Simulation summary

At the ωB97M-V/SMD//B3LYP-D4 level, the second saddle point along the reaction coordinate for Si–O cleavage by OH⁻ in water (SiO₂ modeled as a Si(OSiH₃)₂Cl-OSiH₃ cluster) (3 further explicit waters, etchant at 1 mol/L, associative path; at this point: Si-O breaks and H transfer) shows a Wiberg bond order between the central Si and the leaving O of 0.18, an IAO charge on the central Si atom of 1.73 e and a q_IAO(leaving O) of -1.05 e. At the transition-state theory on optB88-vdW//r²SCAN+rVV10 level, the reaction Hf(OiPr)4 → C12H27HfO4* + H* (by C-H scission; Hf(OiPr)4 = tetraisopropoxohafnium) at a full inhibitor layer of aniline (bound by aniline → C6H6N* + ½ H2; 1.9 per nm²), less one molecule per cell, on bare Ru(0001) (1.57 nm² cell, gas at 10 Pa) (remark: not checked against measurements; with estimated vibrations) shows an Arrhenius parameter Ea for the rate constant from the adsorbed state at 250 °C of 0.92 eV, a log10 of the rate constant from the adsorbed state in s⁻¹ at 250 °C of 4.3, a log10(k_rev/s⁻¹) at 250 °C of 6.8 and a log10 of the fraction of impinging molecules that react at 250 °C of 0.0. According to B2GP-PLYP-D3(BJ)//ωB97X-D3(BJ), the gas-phase dissociative ionization e⁻ + TaCl(NMe2) → Ta(NMe2)⁺ + Cl + 2 e⁻ (remark: not checked against measurements; a ground state's spin is unsure) has a thermochemical threshold Eth(0 K) of 11.55 eV. At the LDA on PBEsol geometries level, randomly distributed Al vacancies in rhodium aluminide (space group No. 221) (6.1 defects per 100 lattice sites, i.e. 12% of the Al sublattice) shows a N(EF) of 0.25 states/(eV atom). According to r²SCAN+rVV10, the etch step (*O)3SiF + HF(g) → (*O)2SiF2 + *OH (HF breaking the Si-O back bond) on amorphous SiO₂ surface with 1.4 free OH/nm² (reacting Si: initial d(Si-F) = 1.58 Å, d(Si-O) = 1.63, 1.63, 1.65 Å, 1.65 Å bond broken, 1.45 nm² supercell) (remark: not checked against measurements; one patch of a glass that a learned potential made; one site of one small amorphous model; other bonds change too; the surface is metastable, as it has a lower form) has an E(product) − E(separated reactants) of -2.17 eV. According to CCSD(T)//ωB97X-D3(BJ), the gas-phase dissociative ionization e⁻ + SeCl(NHMe) → Se(NHMe)⁺ + Cl + 2 e⁻ (remark: not checked against measurements) has a thermochemical threshold Eth(0 K) of 10.51 eV. At the PBE0-D3(BJ)/SMD//B3LYP-D4 level, the aqueous cleavage of the Si-N bond of Si(NHSiH3)2F-NHSiH3 (a cluster model of silicon nitride) by HO2⁻ (keeping its O-O bond) (3 additional explicit H₂O, etchant at 1 mol L⁻¹, associative reaction path) (remark: this method missed its lab check; ωB97M-V's Si-N barriers are far below those from measured etch rates) shows a ΔG‡(25 °C, largest rise from reactants or any earlier minimum) of 36.9 kJ mol⁻¹ and a log₁₀(k_TST/s⁻¹) per bond (25 °C, [etchant] = 1 M) of 6.3. At the optB88-vdW//r²SCAN+rVV10 level, the reaction O-H* + SiCl4 → O-SiCl3* + HCl on NH₂/OH/NH-terminated amorphous Si₂N₂O (1.7, 3.4 and 3.4 groups/nm², respectively) (1.18 nm² surface unit cell) (remark: r2SCAN+rVV10 missed its lab check on barriers; its edge-sharing tetrahedra may be unusually reactive; one patch of a glass that a learned potential made; the slab has a lower form) shows an activation energy from the adsorbed state of 0.53 eV and a TS energy relative to separated reactants of -0.03 eV. According to CCSD(T)//ωB97X-D3(BJ), the gas-phase dissociative ionization e⁻ + Ni(O)H → NiO + H⁺ + 2 e⁻ (remark: not checked against measurements; a ground state's spin is unsure) has a thermochemical threshold Eth(0 K) of 15.40 eV. At the r²SCAN level, an O atom (bonded to 1 In and 2 Ga; 2.28 Å from the defect) at an O vacancy holding two H (charge +2; as one H on metal and a hydroxyl; the missing O was bonded to 1 In, 1 Ga and 2 Zn; nearest metals Ga at 1.8 Å, In at 2.1 Å, Zn at 2.4 Å, Zn at 2.5 Å and In at 3.5 Å) in non-crystalline InGaZnO₄ formed by cooling at 270 kelvin per picosecond (remark: such values missed their lab check; a learned potential made the glass; the sign means little, as η is near 1) shows a ¹⁷O QCC (C_Q) of 3.57 MHz and an EFG asymmetry parameter η of 0.91. At the B3LYP-D4/C-PCM with no outer waters level, the uncharged aqueous species [Cu(CN)(H₂O)₃] (roughly tetrahedral, singlet, ligand bound by 1 C; ligand, in any protonation state: cyanide) shows a bond length r(O-H) at the H bearing the most positive charge of 0.970 angstrom, a zero-point energy (ZPE) of 205.2 kJ mol⁻¹ and a CN of Cu of 4. At the LC-ωPBE-D3(BJ)/SMD//B3LYP-D4 level, the aqueous cleavage of the Si-N bond of Si(NH2)3-NHSiH3 (a cluster model of silicon nitride) by water (helped by acetic acid) (3 further explicit waters, etchant at 1 mol/L, associative path) (remark: this method missed its lab check; in ωB97M-V/SMD it lies below a neighboring minimum, so is no barrier from that side) shows a G_rel of the 2nd TS (H transfer, 25 °C, reference: reactants at infinite separation) of -14.2 kJ mol⁻¹. According to r²SCAN-D4/SMD//B3LYP-D4 with 12 explicit outer waters, the aqueous half-reaction [MoOCl2(H2O)3] + e⁻ ⇌ [MoCl2(OH)2(H2O)2]⁻ (remark: the method's mean absolute error on like measurements is 0.30 V) has a standard potential E° vs. SHE of -0.24 V. At the r²SCAN+rVV10 level, a vacuum-separated ZrO₂ (111) slab containing 5 cation planes and constructed from the nonpolar orthorhombic structure (space group Pbcn) (indexing cell 5.0 Å × 5.6 Å × 5.2 Å, O-to-NH substitution density of 2 per 48 Å² per side) (remark: not checked against measurements; the Pbcn crystal isn't quite a minimum; it may have no barrier to the lower form; only metastable) shows a layer-averaged cation Bader charge (cation layer 1 from the surface, mean of top and bottom) of 2.58 e, a layer-averaged cation Bader charge (cation layer 2 from the surface, mean of top and bottom) of 2.67 e and a layer-averaged cation Bader charge (cation layer 3 from the surface, mean of top and bottom) of 2.69 e. According to r²SCAN, oxygen-vacancy–hydrogen complex near the interface of an amorphous SiO₂ film on amorphous InGaZnO₄ (at a depth of 0.7 Å in amorphous InGaZnO₄ from interface 2) (remark: one site in one model; one charge is only metastable; the glass itself may hold the carrier; the passivant doesn't stay bonded at the defect; includes a wider rearrangement of the stack; its depth differs with its charge; the same calculation in HSE06 missed its lab check) has a trap energy ET − EV for the +3/+1 transition, with respect to the a-InGaZnO₄ valence band of 2.00 eV. At the r²SCAN level, ZrO₂, polar orthorhombic Pca21 structure, O sublattice 3.12% vacant with no charge compensation (single-domain (111)-oriented film, -2% biaxial strain, Zr₃₂O₆₂ supercell, axis 1 along the long axis, axis 3 along the polarization referenced to fluorite) (remark: not checked against measurements) shows an elastic constant C11 of 402 GPa, an elastic constant C22 of 383 GPa, an elastic constant C33 of 336 GPa, an elastic constant C23 of 123 GPa, an elastic constant C13 of 124 GPa and an elastic constant C12 of 171 GPa. According to CCSD(T)//ωB97X-D3(BJ), the gas-phase reaction e + CFClI → CFCl + I⁺ + 2e (remark: not checked against measurements) has a thermochemical threshold Eth(0 K) of 11.40 eV. According to rev-vdW-DF2//r²SCAN+rVV10, the removal of one surface atom as GeBr(g) on originally adsorbate-free Ge(100) with buckled dimer rows in p(2×2) order, with 3.1 Br nm⁻² added by adsorption (surface unit cell of 1.28 nm²) (remark: not checked against measurements; an upper bound) has a lowest removal energy found among the sites, with any ligands supplied by the surface of 3.67 eV. According to r²SCAN + Boltzmann transport with a constant mean free path, YTe₂ (space group No. 129) (structure optimized with r2SCAN) (remark: this method missed its lab check; without dispersion, so weakly bound layers or chains may lie too far apart; may not be converged; so anisotropic that a polycrystal's value can lie far from the mean; numerically unsure, as it hardly conducts in one direction) has a Hall carrier concentration nH at 295 K (from the magnitude of the mean RH) of 0.601 ×10²² cm⁻³. At the r²SCAN+rVV10 level, the reaction BH2* + H* → BH* + H2(g) (elimination from an adsorbed fragment; the group's H leaves with the other site's H, and its B atom bonds to that site) at two bonded surface atoms (Si-BH2 and Si-H) on H-terminated Si(110) (except at the reaction site) (1.25 nm² surface cell) (remark: an unconfirmed saddle) shows a zero-point correction to the activation barrier of -0.11 eV. At the r²SCAN-D4//ωB97X-D3(BJ) level, the gas-phase dissociative electron attachment e⁻ + MgEtCl → MgEt + Cl⁻ (remark: not checked against measurements) shows a thermochemical threshold Eth(0 K) of 1.23 eV. At the HISS level, an N dangling bond (back-bonded to two Si) near the nitrided SiO₂/Si(001) interface (at a depth of 2.0 Å in amorphous SiO₂ from interface 2) (remark: one site in one model; shallow levels aren't counted) shows a q(EF = E_VBM), Si of 0.00 e and a stable charge state with the Fermi level at the conduction band minimum of Si of -1 e. According to r²SCAN+rVV10, (Al, Nb) co-doped Ruddlesden-Popper Sr₃Ti₂O₇ (1 Al and 1 Nb on Ti sites per 2 formula units) (lowest arrangement found, stress-free, space group Amm2) (remark: not checked against measurements) has a mean bond distance around Nb of 1.978 angstrom, a shortest Nb–X bond (X = any bonded atom) of 1.972 angstrom, a Nb effective coordination number of 6, a maximum niobium offset with respect to its site in the ideal structure of 0.01 angstrom and a maximum oxygen offset with respect to its site in the ideal structure of 0.08 angstrom. According to r²SCAN, wurtzite-structure GaN with 6.25% anion-site occupancy by oxygen and 2.08% charge-compensating metal-site vacancies (Ga₄₇N₄₅O₃ cell at zero stress, uniform ferroelectric switching through the h-BN-like structure) (remark: the same calculation in r2SCAN+rVV10 missed its lab check; real films switch at far lower fields) has a homogeneous-switching coercive field from the path's steepest slope, forward of 39.7 MV/cm and a backward-switching intrinsic Ec, from the steepest gradient of the energy–polarization path of 39.7 MV/cm.